Computed values

crystal  space group  theory  E_form [eV/atom]
SbAsTe3  C2/m  r2SCAN+rVV10  -0.05
K3NaLa4O8  Pmm2  r²SCAN  -2.85